B2NP (space group Cm), +1.5% biaxial strain in the (001) plane by PBEsol => distance from B to its farthest first-shell neighbor 1.940 Å, relative change in the (001) interplanar spacing -0.567 %
AlB3N4 (space group Imm2, no. 44), at 6 GPa by r²SCAN+D3(BJ) => distance from B to its farthest first-shell neighbor 1.509 Å, (V − V_0)/V_0 -11.13 %
AlB7N8 (space group Pmm2), at 3 GPa by PBE+D3(BJ) => distance from B to its farthest first-shell neighbor 1.506 Å, (V − V_0)/V_0 -7.315 %
AlBN2 (space group Amm2, no. 38) by PBE+D3(BJ) => distance from B to its farthest first-shell neighbor 1.584 Å